Task: estimate the PBE+D3(BJ) result for Ag6LiInS4 (silver lithium indium sulfide) [I222, orthorhombic].
Answer: orientationally averaged effective hole mass (harmonic average) 0.873 mₑ

Q: What does MACE-MPA-0 (machine-learned potential) give for ordered RbH2Zn0.5Cd0.5OI3 [P1, triclinic]?
A: The formation enthalpy is -1.2 eV atom⁻¹.

Q: What does DFT (PBEsol) give for ordered Sn0.25Si0.75 (11-20) [R3m, rhombohedral] (film thickness: 4.0 Å, termination: H)?
A: The E_vac − E_CBM is 3.1 eV.

Task: estimate the DFT (PBE) result for CrCTe (100) [Pmn21, orthorhombic] (film 5.1 angstroms in thickness).
Answer: WF 4.5 eV

Task: estimate the DFT (PBEsol) result for TiNbRu2 intermetallic [P4/mmm, tetragonal].
Answer: unit-cell edge length a 4.375 angstrom and unit-cell edge length c 3.098 angstrom

Q: What does RPBE+D3 give for ordered Mg0.5Zn0.5S0.5Se0.5 (11-20) [P3m1, trigonal] (film 8.1 angstroms in thickness)?
A: The VBM depth below vacuum is 6.1 eV.

Q: What does PET-OMat-S (machine-learned potential) give for a neutral C-on-Cl antisite (C_Cl) (site 1 of 2) in a sheet of Sc4COCl4 (20-site supercell, all Δμ = 0 relative to the elemental phases)?
A: The formation energy E_f is 5.1 eV.

Q: What does DFT (PBEsol) give for ordered LaNi2Si0.5Ge1.5 [Amm2, orthorhombic]?
A: The theoretical band-gap energy is 0.0 eV.

Task: estimate the optB88-vdW result for a thin (10-11)-oriented layer of LN (LiNbO3) (thickness t ≈ 9 Å).
Answer: VBM depth below vacuum 7.4 eV

Task: estimate the PBE+D3(BJ) result for an isolated sheet of CeLaTeI2 [R3m, rhombohedral] (2-layer-thick film).
Answer: average DOS within approximately ±0.2 eV of the Fermi level 1.444 states/eV per atom, spin polarisation near the Fermi level 68.03 % and largest local spin magnetic moment μ_spin 1.066 μB

Q: What does DFT (PBEsol) give for the (11-20) surface of InGaPAs [P3m1] (6.1 Å film)?
A: The E_vac − E_CBM is 4.4 eV.

Q: What does DFT (PBE) give for Y3Sc4N7 (yttrium scandium nitride) [R3m, rhombohedral]?
A: The theoretical HOMO-LUMO energy gap ΔEHL is 0.000 eV.